DFT results

With DFT (LDA), we obtain for the (110) surface plane of fcc cobalt metal (film 8.6 angstroms in thickness) a density of states within about 0.2 eV of the Fermi energy of 1.158 states/eV per atom, a spin polarisation of the electronic states near the Fermi level of -68.34 % and a highest spin magnetic moment among all atomic sites of 1.791 μ_B.

With DFT-r2SCAN, we obtain for the (010) surface of TiNbSiGe (space group Cm) (5.4 Å film) a density of states within about 0.2 eV of the Fermi energy of 0.597 states/eV per atom.

Calculations on the (110) surface of HfOs (space group Pm-3m) (9.1 Å film) with DFT-PBE yield a density of states within about 0.2 eV of the Fermi energy of 0.626 states/eV per atom.

With rev-vdW-DF2, we obtain for the (110) surface plane of ordered Hf<sub>0.5</sub>Ti<sub>0.5</sub>C (space group P4/mmm, tetragonal) (film 4.5 angstroms in thickness) (remark: doubtful) a density of states within about 0.2 eV of the Fermi energy of 0.097 states/eV per atom.

With DFT (LDA), we obtain for YNiC<sub>2</sub> (space group Amm2, orthorhombic) a density of states within about 0.2 eV of the Fermi energy of 0.328 states/eV per atom and an avg. Fermi velocity v<sub>F</sub> of 3.498 10⁵ m/s.

Calculations on the (11-20) surface plane of WC-type niobium(III) nitride (space group P-6m2, hexagonal) (film 5.9 angstroms in thickness) with RPBE yield a density of states within about 0.2 eV of the Fermi energy of 0.606 states/eV per atom.

With DFT-PBE, we obtain for the (100) surface plane of Rh<sub>2</sub>Co<sub>4</sub>Ni (space group Imm2, orthorhombic) (film 6.5 angstroms in thickness) a density of states within about 0.2 eV of the Fermi energy of 1.289 states/eV per atom, a spin polarisation of the electronic states near the Fermi level of -44.38 % and a highest spin magnetic moment among all atomic sites of 1.955 μ_B.

With DFT-r2SCAN, we obtain for the (001) surface plane of rock-salt scandium monophosphide (film 15.9 angstroms in thickness) a density of states within about 0.2 eV of the Fermi energy of 0.085 states/eV per atom.

Calculations on the (0001) surface plane of BaPb<sub>3</sub> (space group R-3m, rhombohedral) (film 14.2 angstroms in thickness) with PBE+D3(BJ) yield a density of states within about 0.2 eV of the Fermi energy of 0.423 states/eV per atom.

With DFT-PBE, we obtain for a film with its surfaces parallel to the (100) planes of PdNi (thickness ≈ 13 Å, indexed as {111} in the underlying cubic cell, Au substituted for the outermost Pd) a density of states within about 0.2 eV of the Fermi energy of 1.375 states/eV per atom, a spin polarisation of the electronic states near the Fermi level of -73.96 % and a highest spin magnetic moment among all atomic sites of 0.834 μ_B.

With DFT-PBEsol, we obtain for the (110) surface plane of ordered Si<sub>0.5</sub>Ge<sub>0.5</sub>C (space group P4/mmm, tetragonal) (film 6.4 angstroms in thickness) (remark: doubtful) a density of states within about 0.2 eV of the Fermi energy of 0.415 states/eV per atom.

With LDA (VWN), we obtain for a film with its surfaces parallel to the (010) planes of TaWSi<sub>4</sub> (~8 Å slab cut parallel to {001} of the tetragonal parent structure, with Al occupying the outermost Si sites) (remark: doubtful) a density of states within about 0.2 eV of the Fermi energy of 0.513 states/eV per atom.

With DFT-r2SCAN, we obtain for the (10-10) surface of ScAuGe (space group P63mc) (7.5 Å film) a density of states within about 0.2 eV of the Fermi energy of 0.580 states/eV per atom.

With DFT-r2SCAN, we obtain for MnCo<sub>2</sub> (space group P-3m1, trigonal) a density of states within about 0.2 eV of the Fermi energy of 1.428 states/eV per atom and an avg. Fermi velocity v<sub>F</sub> of 3.082 10⁵ m/s.

Calculations on a (11-20) film of BaSi2 (about 10 Å thick, with Y for the outermost Ba) with DFT-PBEsol yield a density of states within about 0.2 eV of the Fermi energy of 0.439 states/eV per atom.

With DFT (LDA), we obtain for the (110) surface plane of face-centered cubic iridium (film 8.2 angstroms in thickness) a density of states within about 0.2 eV of the Fermi energy of 1.258 states/eV per atom.

Calculations on Ta2NbC3 (space group I4/mmm) with PW91 yield a density of states within about 0.2 eV of the Fermi energy of 0.283 states/eV per atom.

Calculations on the (100) surface plane of Hf<sub>5</sub>TiC<sub>6</sub> (space group C2/m, monoclinic) (film 9.7 angstroms in thickness) with DFT-PBEsol yield a density of states within about 0.2 eV of the Fermi energy of 0.304 states/eV per atom.

With DFT-PBEsol, we obtain for the (010) surface plane of LaPt<sub>2</sub>GeSi (space group Pmm2, orthorhombic) (film 15.1 angstroms in thickness) a density of states within about 0.2 eV of the Fermi energy of 0.511 states/eV per atom.

With DFT-PBEsol, we obtain for face-centered cubic gold a density of states within about 0.2 eV of the Fermi energy of 0.292 states/eV per atom and an avg. Fermi velocity v<sub>F</sub> of 13.22 10⁵ m/s.

With DFT-PBE, we obtain for the (010) surface of CoNiGeSi (space group Pmn21) (15.8 Å film) a density of states within about 0.2 eV of the Fermi energy of 0.644 states/eV per atom.

Calculations on the (010) surface of Ag2InSn (space group P21/m) (7.4 Å film) with DFT-r2SCAN yield a density of states within about 0.2 eV of the Fermi energy of 0.386 states/eV per atom.

With DFT-PBEsol, we obtain for the (11-20) surface plane of AlCo (space group P-6m2, hexagonal) (film 8.1 angstroms in thickness) a density of states within about 0.2 eV of the Fermi energy of 0.834 states/eV per atom, a spin polarisation of the electronic states near the Fermi level of -34.32 % and a highest spin magnetic moment among all atomic sites of 1.047 μ_B.

Calculations on the (0001) surface of 4H-Ag (space group P63/mmc) (7.0 Å film) with WC (remark: doubtful: the k-mesh, or the interpolation on it, may be too coarse) yield a density of states within about 0.2 eV of the Fermi energy of 0.310 states/eV per atom.

Calculations on the (100) surface plane of MnP-type vanadium monoarsenide (film 11.7 angstroms in thickness) with DFT-PBEsol yield a density of states within about 0.2 eV of the Fermi energy of 0.828 states/eV per atom.

Calculations on the (101) surface plane of ThCr2Si2-type LaCo<sub>2</sub>P<sub>2</sub> (space group I4/mmm, tetragonal) (film 7.1 angstroms in thickness) with DFT-PBEsol yield a density of states within about 0.2 eV of the Fermi energy of 0.599 states/eV per atom and a highest spin magnetic moment among all atomic sites of 0.000 μ_B.

With DFT-PBE, we obtain for a film with its surfaces parallel to the (10-10) planes of AuCdSn<sub>2</sub> (thickness: approx. 12 Å, indexing: ordered cell, substitution: Ge for outermost Sn) (remark: doubtful) a density of states within about 0.2 eV of the Fermi energy of 0.371 states/eV per atom.

With LDA (VWN), we obtain for an ultrathin sheet of 2H-vanadium(IV) sulfide (2-layer slab) a density of states within about 0.2 eV of the Fermi energy of 0.928 states/eV per atom, a spin polarisation of the electronic states near the Fermi level of -6.63 % and a highest spin magnetic moment among all atomic sites of 0.186 μ_B.

Calculations on the (001) surface plane of Zr<sub>2</sub>TaC<sub>2</sub>N (space group I4/mmm, tetragonal) (film 13.7 angstroms in thickness) with DFT (LDA) yield a density of states within about 0.2 eV of the Fermi energy of 0.350 states/eV per atom.

Calculations on the (100) surface of SnSb (space group I-4m2) (11.9 Å film) with DFT-PBE yield a density of states within about 0.2 eV of the Fermi energy of 0.471 states/eV per atom.

With DFT-PBEsol, we obtain for the (110) surface plane of ordered W<sub>0.5</sub>Mo<sub>0.5</sub>Ge<sub>2</sub> (space group Cmme, orthorhombic) (film 6.1 angstroms in thickness) a density of states within about 0.2 eV of the Fermi energy of 0.424 states/eV per atom.

Calculations on a (100) film of TaMo (about 10 Å thick, with Nb for the outermost Ta) with vdW-DF-cx yield a density of states within about 0.2 eV of the Fermi energy of 1.329 states/eV per atom.